Simulation summary

crystal & space group & system & theory & remark & result \\
\hline
NbP & I41md & (110) surface, 3.5 Å film & RPBE & - & electron work function 3.96 eV \\
(111)-oriented L12 Fe3Ni surface & Pm-3m, No. 221 & 8.0 Å film & DFT (PBE) & - & electron work function 4.68 eV \\
α-PbF2 & Pnma & (001) surface, 3.9 Å film & RPBE & doubtful: it includes the strain energy of another functional's geometry & surface formation energy 0.07 J/m2 \\
Pd3PtGe2Si2 & Pm & - & DFT (PBE) & - & DOS within ~0.4 eV of EF 0.280 states/eV per atom; excess enthalpy over a mechanical mixture of Pmn21 Pd2GeSi and Pmn21 Pt2GeSi -3.668 meV per atom \\
(100)-oriented MnFeNi2 surface & I-4m2, No. 119 & 3.6 Å film & DFT-LDA & - & DOS within ~0.2 eV of EF 1.065 states/eV per atom; largest local magnetic moment (spin contribution) 4.275 μB \\
Bi2Se2Te & - & neutral antisite Se on the Te sublattice in a sheet, 35-atom cell & DFT (PBE) & - & electron affinity (EA) 4.95 eV \\
NaLiTaNbO6 & R3, No. 146 & - & DFT-LDA & - & bulk modulus B0 135 GPa \\
(001)-oriented ordered Rb0.5Li0.5F surface & C2/c, No. 15 & 11.6 Å film & DFT (PBEsol) & - & surface formation energy 0.40 J/m2 \\
ZrSi5N8 & I-4 & Bi substituting for Si (site 1 of 2), 1 in 10 & DFT (PBE) & doubtful & total magnetic moment per cell 0.334 μB; largest local magnetic moment (spin contribution) 0.062 μB \\
ordered PbSe0.5S0.5 & - & 2D sheet & SevenNet-l3i5 (machine-learned potential) & doubtful: the cell and its end members may not have kept one structure & enthalpy of mixing from the two-dimensional end members PbSe and PbS of the same structure type 7.260 meV per atom \\
SrAuSi3 & I4mm, No. 107 & - & MACE-MPA-0 (machine-learned potential) & - & ΔHf -0.37 eV/atom \\
CdHgZnTe3 & Imm2, No. 44 & - & Stillinger-Weber (force field) & - & bulk modulus B0 46 GPa \\
(111)-oriented RhAl3 surface & Pm-3m, No. 221 & 8.9 Å film & DFT (PBEsol) & - & surface formation energy 0.86 J/m2 \\
(010)-oriented PdSe2 surface & Pa-3, No. 205 & 12.5 Å film & PET-OMAD-S (machine-learned potential) & - & surface formation energy 0.31 J/m2 \\
WC-type WN & - & neutral W vacancy, 36-atom cell & DFT (PBEsol) & - & average outward displacement of the defect's nearest neighbors 0.043 Å; maximum host-atom displacement 0.146 Å \\
Nb2AlC MAX phase & P63/mmc & - & MS2 & - & DOS within ~0.4 eV of EF 0.350 states/eV per atom \\